Calculated properties

polar orthorhombic (Pca21) Hf0.5Zr0.5O2 with Gd on 6.25% of the cation sites, Ga on 6.25% of the cation sites and compensating vacancies on 3.12% of the O sites (stress-free, one quasi-random Hf14Zr14Gd2Ga2O62 cell) was studied in r2SCAN (remark: not checked against measurements), where its Hill bulk modulus equals 201 GPa and its Hill shear modulus equals 92 GPa.

the polar Pca2₁ phase of ZrO2 with 6.25 cat.% Al and 3.12 cat.% W (fully relaxed Zr29Al2WO64 supercell, one special quasi-random structure) was studied in LDA (remark: not checked against measurements; uncertain, as one strain is very soft), where its Hill bulk modulus equals 208 GPa and its Hill shear modulus equals 102 GPa.